First-principles data

Q: What does PBEsol give for the Pb_Ge defect in zinc-blende Ge0.5Si0.5 (ordered cell, neutral defect)?
A: The separation between the lead atom and each of its 4 nearest silicon atoms is 2.58 Å and the stretching force constant between lead and each of its 4 nearest silicon atoms is 7.3 eV/Å².